First-principles data

| Formula | Symmetry | System | Method | Remark | Result |
|---|---|---|---|---|---|
| HfTi₂MoC₂N₂ | P1 | - | PET-OMat-S (machine-learned potential) | - | arithmetic mean of the Voigt and Reuss shear moduli 159.6 GPa; modulus of elasticity (Hill average) 396.8 GPa; highest Γ-point phonon frequency of the simulation cell 700.2 cm-1; energy relative to the ordered Imm2 structure -5.683 meV atom⁻¹; ν (Hill average) 0.243; polycrystalline P-wave velocity 7.532 km s⁻¹ |
| PtAg₅ | P6̄2m | - | EAM (force field) | - | arithmetic mean of the Voigt and Reuss shear moduli 38.57 GPa; modulus of elasticity (Hill average) 104.6 GPa; C11 182.4 GPa; C12 104.2 GPa; C13 77.13 GPa; C33 210.0 GPa |
| TiPdPb | F4̄3m | - | MACE-MPA-0 (machine-learned potential) | - | arithmetic mean of the Voigt and Reuss shear moduli 25.10 GPa; modulus of elasticity (Hill average) 68.64 GPa; C11 109.0 GPa; C12 74.71 GPa; C44 32.44 GPa; ν (Hill average) 0.367 |
| Sn₆SSeTe₄ | P3̄m1 | - | MACE-MPA-0 (machine-learned potential) | - | arithmetic mean of the Voigt and Reuss shear moduli 20.32 GPa; modulus of elasticity (Hill average) 52.37 GPa; C11 68.03 GPa; C12 25.66 GPa; C13 32.73 GPa; C33 53.65 GPa |
| Bi6O8Te | R-3 | - | MACE-MPA-0 (machine-learned potential) | - | arithmetic mean of the Voigt and Reuss shear moduli 17.72 GPa; modulus of elasticity (Hill average) 44.42 GPa; C11 62.56 GPa; C12 19.36 GPa; C13 12.92 GPa; C33 55.87 GPa |
| Al₃PAs₂ | I4̄m2 | - | PET-OMat-S (machine-learned potential) | - | arithmetic mean of the Voigt and Reuss shear moduli 41.61 GPa; modulus of elasticity (Hill average) 104.7 GPa; C11 136.1 GPa; C12 27.59 GPa; C13 52.67 GPa; C33 109.6 GPa |
| PbO | Fm-3m | on the lattice of BaO | r²SCAN | - | arithmetic mean of the Voigt and Reuss shear moduli 22.13 GPa; modulus of elasticity (Hill average) 55.74 GPa; C11 53.00 GPa; C12 31.47 GPa; C44 35.70 GPa |
| Mo₈Ni | I4/mmm | - | MACE-MPA-0 (machine-learned potential) | - | arithmetic mean of the Voigt and Reuss shear moduli 77.31 GPa; modulus of elasticity (Hill average) 211.1 GPa; C11 342.1 GPa; C12 219.5 GPa; C13 206.4 GPa; C33 400.0 GPa |
| BaSrCu3O5 | C2/m | C2/m order with 100% unlike pairs | SevenNet-l3i5 (machine-learned potential) | - | arithmetic mean of the Voigt and Reuss shear moduli 42.72 GPa; modulus of elasticity (Hill average) 110.9 GPa; highest Γ-point phonon frequency of the simulation cell 534.5 cm-1; energy relative to the ordered Amm2 structure 2.452 meV atom⁻¹; ν (Hill average) 0.298; polycrystalline P-wave velocity 5.128 km s⁻¹ |
| In₃Se₂S | P3m1 | at 3 GPa | rev-vdW-DF2 | - | arithmetic mean of the Voigt and Reuss shear moduli 20.28 GPa; modulus of elasticity (Hill average) 53.15 GPa; C11 79.95 GPa; C12 33.95 GPa; C13 30.55 GPa |
| Ba₂AuNiSb₂ | P6̄m2 | - | MACE-MPA-0 (machine-learned potential) | - | arithmetic mean of the Voigt and Reuss shear moduli 25.74 GPa; modulus of elasticity (Hill average) 65.49 GPa; C11 101.6 GPa; C12 46.28 GPa; C13 25.33 GPa; C33 58.86 GPa |
| Hf₄Co₂NiPt | Pmm2 | - | PET-OMat-S (machine-learned potential) | - | arithmetic mean of the Voigt and Reuss shear moduli 39.76 GPa; modulus of elasticity (Hill average) 110.2 GPa; ν (Hill average) 0.385; polycrystalline P-wave velocity 3.981 km s⁻¹; S-wave velocity of the polycrystalline material 1.720 km s⁻¹; Debye temperature from elastic constants 226.0 K |
| CaV₂O₄ | Cmcm | - | GGA-PBEsol | not the ground state; doubtful: the cells may be in different spin or electronic states, so their differences needn't come from the stated change | arithmetic mean of the Voigt and Reuss shear moduli 118.0 GPa; modulus of elasticity (Hill average) 299.3 GPa |
| La₂CoAg | R3m | - | PET-OMat-S (machine-learned potential) | - | arithmetic mean of the Voigt and Reuss shear moduli 15.71 GPa; modulus of elasticity (Hill average) 42.02 GPa; total energy with respect to the P21/m structure 66.21 meV atom⁻¹; ν (Hill average) 0.338; polycrystalline P-wave velocity 3.091 km s⁻¹; S-wave velocity of the polycrystalline material 1.530 km s⁻¹ |
| CsY₂TlS₄ | P6̄m2 | - | PET-MAD-S 1.6 (machine-learned potential) | - | arithmetic mean of the Voigt and Reuss shear moduli 26.93 GPa; modulus of elasticity (Hill average) 67.36 GPa; C11 86.54 GPa; C12 27.40 GPa; C13 24.21 GPa; C33 80.90 GPa |
| wurtzite HgS | P63mc | - | PET-OMat-S (machine-learned potential) | - | arithmetic mean of the Voigt and Reuss shear moduli 16.01 GPa; modulus of elasticity (Hill average) 43.40 GPa; C11 72.07 GPa; C12 42.42 GPa; C13 34.63 GPa; C33 84.25 GPa |
| Al₂AgCu₄ | R3m | - | EAM (force field) | - | arithmetic mean of the Voigt and Reuss shear moduli 26.51 GPa; modulus of elasticity (Hill average) 73.33 GPa; C11 153.2 GPa; C12 84.98 GPa; C13 77.65 GPa; C33 156.0 GPa |
| InB₃P₄ | P4̄m2 | - | MACE-MPA-0 (machine-learned potential) | - | arithmetic mean of the Voigt and Reuss shear moduli 41.51 GPa; modulus of elasticity (Hill average) 110.3 GPa; C11 188.0 GPa; C12 36.27 GPa; C13 87.96 GPa; C33 174.8 GPa |
| Ta₃CuAu₂Zn₆ | Cmmm | - | PET-OMat-S (machine-learned potential) | - | arithmetic mean of the Voigt and Reuss shear moduli 45.53 GPa; modulus of elasticity (Hill average) 122.3 GPa; ν (Hill average) 0.343; polycrystalline P-wave velocity 3.938 km s⁻¹; S-wave velocity of the polycrystalline material 1.926 km s⁻¹; Debye temperature from elastic constants 257.2 K |
| Zn2HfZrN4 | P2/m | - | GGA-PBEsol | - | arithmetic mean of the Voigt and Reuss shear moduli 50.85 GPa; modulus of elasticity (Hill average) 141.0 GPa; ν (Hill average) 0.386; polycrystalline P-wave velocity 5.655 km s⁻¹; S-wave velocity of the polycrystalline material 2.434 km s⁻¹ |
| NbIr₂Co | Amm2 | - | PET-OMat-S (machine-learned potential) | - | arithmetic mean of the Voigt and Reuss shear moduli 140.6 GPa; modulus of elasticity (Hill average) 360.8 GPa; total energy with respect to the Cmcm structure 11.14 meV atom⁻¹; ν (Hill average) 0.283; polycrystalline P-wave velocity 5.467 km s⁻¹; S-wave velocity of the polycrystalline material 3.006 km s⁻¹ |
| Sr₂WAgO₆ | C2/m | - | PET-MAD-S 1.6 (machine-learned potential) | - | arithmetic mean of the Voigt and Reuss shear moduli 35.18 GPa; modulus of elasticity (Hill average) 95.21 GPa; ν (Hill average) 0.353; polycrystalline P-wave velocity 4.768 km s⁻¹; S-wave velocity of the polycrystalline material 2.272 km s⁻¹; Debye temperature from elastic constants 317.9 K |
| Mn₆C | P3̄1m | - | HSEsol | - | arithmetic mean of the Voigt and Reuss shear moduli 192.7 GPa; modulus of elasticity (Hill average) 490.9 GPa; C11 607.9 GPa; C12 230.4 GPa; C13 237.7 GPa; C33 629.4 GPa |
| BAl₄AsSb₄ | Imm2 | - | PET-OMAD-S (machine-learned potential) | - | arithmetic mean of the Voigt and Reuss shear moduli 30.37 GPa; modulus of elasticity (Hill average) 77.45 GPa; ν (Hill average) 0.275; theoretical Vickers hardness (Hv, empirical model) 4.586 GPa; polycrystalline P-wave velocity 4.688 km s⁻¹; S-wave velocity of the polycrystalline material 2.611 km s⁻¹ |
| PbGeS₂ | P4/mmm | - | GGA-PBEsol | - | arithmetic mean of the Voigt and Reuss shear moduli 38.85 GPa; modulus of elasticity (Hill average) 97.11 GPa; C11 113.8 GPa; C12 66.31 GPa; C13 13.37 GPa; C33 168.6 GPa |
| Ti2Au3 | Cmcm | - | PET-OMat-S (machine-learned potential) | - | arithmetic mean of the Voigt and Reuss shear moduli 44.89 GPa; modulus of elasticity (Hill average) 121.7 GPa; ν (Hill average) 0.356; polycrystalline P-wave velocity 3.885 km s⁻¹; S-wave velocity of the polycrystalline material 1.839 km s⁻¹; Debye temperature from elastic constants 238.8 K |
| LaCu₂Si | Cmcm | - | PET-OMAD-S (machine-learned potential) | - | arithmetic mean of the Voigt and Reuss shear moduli 38.28 GPa; modulus of elasticity (Hill average) 100.3 GPa; ν (Hill average) 0.310; polycrystalline P-wave velocity 4.496 km s⁻¹; S-wave velocity of the polycrystalline material 2.358 km s⁻¹; Debye temperature from elastic constants 301.1 K |
| Nb₂Ga | I4/mmm | on the lattice of Nb2Sn | PET-MAD-S 1.6 (machine-learned potential) | - | arithmetic mean of the Voigt and Reuss shear moduli 40.50 GPa; modulus of elasticity (Hill average) 106.5 GPa; C11 135.7 GPa; C12 83.77 GPa; C13 63.12 GPa; C33 172.4 GPa |
| Ti₃Si₅C₈ | P3m1 | - | MACE-MPA-0 (machine-learned potential) | - | arithmetic mean of the Voigt and Reuss shear moduli 84.44 GPa; modulus of elasticity (Hill average) 218.7 GPa; C11 325.6 GPa; C12 144.2 GPa; C13 103.8 GPa; C33 263.4 GPa |
| TlSbF₆ | R3̄m | started as R-3m | LDA | - | arithmetic mean of the Voigt and Reuss shear moduli 11.17 GPa; modulus of elasticity (Hill average) 30.41 GPa; C11 65.79 GPa; C12 30.53 GPa; C13 17.47 GPa |
| TaMoFe₄ | P3̄m1 | - | EAM (force field) | - | arithmetic mean of the Voigt and Reuss shear moduli 87.94 GPa; modulus of elasticity (Hill average) 232.3 GPa; C11 345.5 GPa; C12 155.5 GPa; C13 151.2 GPa; C33 340.1 GPa |
| RuP₄ | C222₁ | - | MACE-MPA-0 (machine-learned potential) | - | arithmetic mean of the Voigt and Reuss shear moduli 85.03 GPa; modulus of elasticity (Hill average) 213.2 GPa; ν (Hill average) 0.254; polycrystalline P-wave velocity 7.341 km s⁻¹; S-wave velocity of the polycrystalline material 4.217 km s⁻¹; Debye temperature from elastic constants 557.8 K |